Simulation summary

monoclinic HfO2, Si_Hf–W_Hf complex, N↑ − N↓ equivalent to 2 μB at q = 0 and 1 μB at q = -1, higher-lying local minimum at q = -1 by HSE (remark: the host also self-traps holes; such energies were too low in their lab check) → E_em for hole capture at q = -1 (vertical, if radiative) 3.99 eV
amorphous indium gallium oxide with an atomic In:Ga ratio of 3:1, O atom (bonded to 3 In and 1 Ga at 2.04 to 2.27 Å), quenched, defect-free, sample ID 5 by r²SCAN (remark: such values missed their lab check; a learned potential made the glass; the sign means little, as η is near 1) → ¹⁷O C_Q 2.11 MHz, quadrupolar asymmetry 0.96
gas-phase formation of TiH2I2 and SiH3I from TiHI3 and SiH4 via ligand exchange by transition-state theory with Eckart tunneling on CCSD(T)//ωB97X-D3(BJ) (remark: not checked against measurements; its basis overbinds saddles with such heavy atoms, so the barrier is probably too low) → log10 of the bimolecular rate constant in cm³/(molecule·s) at 100 °C (high-pressure limit) -26.3, log10 of the bimolecular rate constant in cm³/(molecule·s) at 200 °C (high-pressure limit) -22.6, log10 of the bimolecular rate constant in cm³/(molecule·s) at 300 °C (high-pressure limit) -20.9, log10 of the bimolecular rate constant in cm³/(molecule·s) at 400 °C (high-pressure limit) -19.8
Al2O3 on InGa3Zn2O8 (both amorphous), O atom (bonded to 3 Al at 1.79 to 1.97 Å; 3.6 Å from the defect's centre; 2.5 Å into the amorphous Al2O3 from the interface) at an O vacancy with added 2 H (charge +2; 0.1 Å into the amorphous Al2O3 from the interface) in a stack by HSE06 ΔSCF (remark: atoms' shifts narrowly missed their lab check; one small model of the interface; includes a wider rearrangement of the stack) → O 1s CLS vs. the same atom with the defect absent 0.46 eV
amorphous In-Zn oxide (In:Zn = 1:2), O atom (neighbours Zn at 1.94 Å (which has 5 O), In at 2.08 Å (6 O), In at 2.08 Å (5 O); 3.18 Å from the defect) at an O vacancy holding one H (charge -1; as H on metal; the missing O was bonded to 3 Zn; nearest metals Zn at 1.7 Å, Zn at 1.7 Å, Zn at 2.8 Å, Zn at 3.1 Å and In at 3.1 Å) by r²SCAN (remark: not checked against measurements; a learned potential made the glass; it may ionize in a larger cell; metals trap two of the electrons, and in HSE06 such forms are almost never as stable as charge +1; includes a lasting rearrangement of the glass; without the cell's charged background, about 0.2 eV higher per unit of positive charge; with the core hole its sign may differ) → initial-state O 1s core-level binding energy shift relative to the O average in the defect-free film -0.62 eV, initial-state ΔBE(O 1s) vs. the same atom without the defect -0.96 eV
slab of Si(110) whose top-layer atoms are each capped with one H, etch step (*Si)(*SiH)SiF2 + HF(g) + NH3(g) → (*SiH)SiF3 + *SiH + NH3(g) (HF breaking the Si-Si back bond, with NH3 as the proton's relay; once the site has reacted with 1 HF), A_cell = 1.25 nm² by HSE06-D3(BJ)//r2SCAN+rVV10 with a ωB97M-V cluster correction (remark: r2SCAN+rVV10 missed its lab check on barriers) → E_act (from an intermediate) 0.22 eV, saddle-point energy relative to the separated-reactant asymptote -0.74 eV
reaction Ta(NH3)(Cp)* → Ta(Cp)* + NH3* on N-terminated ε-TaN(10-11) by optB88-vdW//rev-vdW-DF2 (remark: the same calculation in rev-vdW-DF2 missed its lab check; the barrier may be far too high, as the path may not begin at the reactant's lowest pose) → activation barrier relative to the adsorbed reactant 0.62 eV
(001)-oriented silicon with a chemisorbed hydrogen adlayer (2×1 reconstruction), reaction Ga(CH3)3(g) + H* → Ga(CH3)2* + CH4(g) (exchange with a surface group; the two bonds swap partners) at a surface Ge atom next to Ge, A_cell = 2.36 nm² by transition-state theory on HSE06-D3(BJ)//r2SCAN+rVV10 with a CCSD(T) cluster correction (remark: not checked against measurements) → log10 k for the surface reaction of the adsorbed reactant (k in s⁻¹, 800 °C) 6.7, log10 k for the surface reaction of the adsorbed reactant (k in s⁻¹, 1000 °C) 7.5
bare NiSi(010), in the setting Pnma, whose b is the shortest axis, N atom (in C6H18N3Sn; bonded to 2 C and Sn, and to Si of the surface; N-C 1.48 to 1.49 Å, N-Sn 2.39 Å, N-surface Si 1.86 Å) of reacted Sn(NMe2)4 (split into C6H18N3Sn (on Ni and Si) and C2H6N (on Si)), coverage 0.44 per nm² by r2SCAN ΔSCF on r2SCAN+rVV10 geometries (remark: not checked against measurements; the thin slab distorts; the surface is metastable, as it has a lower form; other products may be lower) → Fermi-referenced nitrogen 1s binding energy plus the adsorbate-free surface's work function, minus the 1s binding energy of nitrogen bonded to 2 C and Sn in gaseous Sn(NMe2)4 0.42 eV, ΔE_B(N 1s), initial-state part (vs. N bound to 2 C and Sn in gas-phase Sn(NMe2)4, adsorbate-free surface WF added) 2.59 eV, final-state (screening) part of the N 1s shift (relative to N bonded to 2 C and Sn in gaseous Sn(NMe2)4, after adding the adsorbate-free surface's work function) -2.17 eV
bare GeO2(110) in the rutile structure, ordered monolayer of the alcohol C18H38O (R-OH → RO* + H*, R = octadecyl, H* on a surface anion), Γ = 2.8 molecules nm⁻², 1/cell by r2SCAN+rVV10 on rev-vdW-DF2 geometries (remark: not checked against measurements; sensitive to the slab's thickness) → average reaction energy per adsorbate (uncoated surface and gas as reference, negative = favourable) -3.15 eV
NbOI2-type NbOBr2 monolayer, strain of +2% along the halogen-bridged axis, metal-oxygen chain lattice constant held, relaxed from polar initial positions by r2SCAN+rVV10 (remark: not checked against measurements) → periodicity along the metal-oxygen chain axis 3.869 angstrom, lattice constant along the halogen-bridged axis 7.139 angstrom, thickness between the outermost atomic planes 4.18 angstrom, metal dimerization d_long − d_short across the halogen bridges 1.049 angstrom, 2D polarisation P_∥ parallel to the layer 126 pC/m, Z_eff per metal atom over its polar displacement 9.8 e
cubic CaF2, Na_Ca–O_F complex, in the q = +2 charge state by r²SCAN (remark: such values missed their lab check, which had only other elements; HSE06 may give another structure) → ΔE_B(F 1s) w.r.t. perfect bulk (initial-state approx., 1 atom, 4.1 Å from defect center) 1.19 eV
wurtzite-phase Al0.67Sc0.33N(0001) layer between two platinum (111) contacts held at the same potential, 8 cation planes thick, ordered alloy with zigzag chains of the rarer cation, fcc Pt strained to fit the film, single domain, with 1/3 F added for each outermost cation at its top interface, polarized away from the top interface by r2SCAN+rVV10 (remark: not checked against measurements; an interface reacted) → polarization along the film normal for the mid-film geometry at zero electric field, with respect to the layered hexagonal structure 107.5 μC cm⁻², D-field in the middle of the film 107.9 μC cm⁻², out-of-plane strain ε_zz in the middle of the film (vs. bulk at the same in-plane lattice constants) 0.0 %
Al3Ti in I4/mmm, #139, isolated [110] wire in vacuum, 1.33 nm in diameter,, D022, Al36Ti12 per repeat unit, i.e. 48 atoms by PBEsol on rescaled r2SCAN geometries → highest atom-resolved magnetic moment 0.89 μ_B, lowest site magnetic moment (largest moment taken as positive) -0.53 μ_B, signed sum of atomic magnetic moments in the 48-atom cell 1.63 μ_B
surface reaction CCHCHCHCC* → CCHCHCHC* + C* on TiSi(210) terminated by silicon (axes b < c < a) by harmonic transition-state theory on RPBE//rev-vdW-DF2 → log10 k_fwd (s⁻¹) at 200 °C 0.4, log10 k_fwd (s⁻¹) at 300 °C 2.7, log10 k_fwd (s⁻¹) at 400 °C 4.2
Mg diffusion along the Σ17 (410)[001] symmetric tilt grain boundary in fcc Cu by GGA-PBEsol (remark: the same calculation in r2SCAN missed its lab check) → Arrhenius activation energy for diffusion along [1-40], including any point-defect formation term 2.33 eV